{"compound": "Cd2HgZn3S6", "space_group": "Pm", "system": "neutral interstitial mercury (Hg_i), supercell size: 24 atoms", "method": "DFT (r2SCAN)", "maximum atomic displacement in the host lattice [Å]": 1.809}
{"compound": "Cs2TaBr3ClI2", "space_group": "Fmm2", "method": "r2SCAN+SOC", "remark": "doubtful: a missing or small moment may come from starting with too little spin, or none", "density of states within about 0.4 eV of the Fermi energy [states/eV per atom]": 0.627}
{"compound": "CdZn2O3", "space_group": "Pm", "system": "nitrogen-on-oxygen substitution (N_O) (site 4 of 6), 4.17% N substitution", "method": "r2SCAN+D4", "net μ_spin per cell [μB]": 1, "maximum local spin moment [μB]": 0.588}
{"compound": "TiP2O6F2", "space_group": "P-3", "method": "HSE06+D3", "length of lattice vector a [Å]": 5.140, "lattice parameter c [Å]": 6.264, "mass density [g cm⁻³]": 2.825, "average nearest-neighbor distance ⟨dNN⟩ [Å]": 1.548, "average interlayer spacing [Å]": 6.264}
{"compound": "NiAs-type IrSn", "space_group": "P63/mmc", "system": "zirconium-on-tin substitution (Zr_Sn), 6.25% Zr substitution", "method": "DFT (r2SCAN)", "density of states within about 0.4 eV of the Fermi energy [states/eV per atom]": 0.421}
{"compound": "Mg2Ge2SbAs2P", "space_group": "C2", "method": "PET-OMAD-S (machine-learned potential)", "E_f [eV atom⁻¹]": -0.19}
{"compound": "TiW7", "space_group": "P4/mmm", "system": "vanadium-on-titanium substitution, substituted fraction x = 1/4", "method": "DFT (PBEsol)", "ΔE_sub [eV]": 0.17}
{"compound": "Sc6SeS5", "space_group": "C2/m", "system": "P substituting for S (site 2 of 3), 1 in 20", "method": "BEEF-vdW", "remark": "doubtful: it includes the strain energy of another functional's geometry", "ΔE_sub [eV]": 0.50}